compound	symmetry	method	bulk modulus [GPa]
Ru3Rh	Pm-3m	DFT (LDA)	349